Computed values

Ba$_{4}$SnPbO$_{8}$ (space group #65)
functional: PBE
remark: doubtful: the cell and its end members may not have kept one structure
alloy formation enthalpy from the I4/mmm parent compounds Ba$_{2}$PbO$_{4}$ and Ba$_{2}$SnO$_{4}$: 0.920 meV per atom